First-principles data

When a two-layer Ti₂PS₂ slab is calculated with r²SCAN+rVV10, the normal traction–separation stiffness is 72.3 GPa/nm, the in-plane interlayer spring constant per unit area (k∥) is 20.7 GPa/nm and the vertical separation Δz from the lower layer's top atom to the upper layer's bottom atom is 2.921 Å.